gas-phase PH3 activation by PtCl2(CO)2 through oxidative addition to yield PtH(PH2)Cl2(CO)2 / ωB97M-V//ωB97X-D3(BJ) / Eckart tunneling factor at the highest transition state (100 °C) 1 / Eckart tunneling factor at the highest transition state (200 °C) 1 / Eckart tunneling factor at the highest transition state (300 °C) 1 / Eckart tunneling factor at the highest transition state (400 °C) 1
the gas-phase ligand exchange TaH3F2 + SiH4 → TaH4F + SiH3F / ωB97M-V//ωB97X-D3(BJ) / Eckart tunneling factor at the highest transition state (100 °C) 1 / Eckart tunneling factor at the highest transition state (200 °C) 1 / Eckart tunneling factor at the highest transition state (300 °C) 1 / Eckart tunneling factor at the highest transition state (400 °C) 1
gas-phase addition Mo((CH3)3CN)2(N(CH3)2)2 + BH3 → MoH(BH2NC(CH3)3)((CH3)3CN)(N(CH3)2)2 / ωB97M-V//ωB97X-D3(BJ) / Eckart tunneling factor at the highest transition state (100 °C) 1 / Eckart tunneling factor at the highest transition state (200 °C) 1 / Eckart tunneling factor at the highest transition state (300 °C) 1 / Eckart tunneling factor at the highest transition state (400 °C) 1
gas-phase protolysis Pt(MeCp)(CH3)(OH)2 + H2O → Pt(MeCp)(OH)3 + CH4 / ωB97M-V//ωB97X-D3(BJ) / Eckart tunneling factor at the highest transition state (100 °C) 4 / Eckart tunneling factor at the highest transition state (200 °C) 2.2 / Eckart tunneling factor at the highest transition state (300 °C) 1.7 / Eckart tunneling factor at the highest transition state (400 °C) 1.4